First-principles data

PET-OMat-S (machine-learned potential) gives LaCu2 (P6/mmm) (-0.5% biaxial strain in the (11-20) plane) an E_strain of 0.248 meV per atom and an average in-plane stress (tensile positive) of -0.337 GPa.